Simulation summary

YRh2Si2 (yttrium rhodium silicide) (I4/mmm), (101) face, top layer a half layer of Y, then Rh by DFT (r2SCAN) => work function φ 3.51 eV